DFT results

* inner-sphere complexation of [VCl(H$_2$O)$_5$]²⁺ with Cl⁻ in water to give [VCl$_2$(H$_2$O)$_4$]⁺ and H$_2$O: r²SCAN-D4/SMD//B3LYP-D4 with no outer waters (remark: the same calculation in ωB97M-V/SMD missed its lab check; the method's mean absolute error on like measurements is 8.8 log units) log K for binding at 25 °C 8.7